Compound, Space group, Method, Remark, Energy of mixing from MgHgF2 and MgZnF2 in the R-3m structure [meV/atom]
Mg4Zn3HgF8, "R-3m, No. 166", DFT (PBEsol), doubtful: the cell and its end members may not have kept one structure, -4.273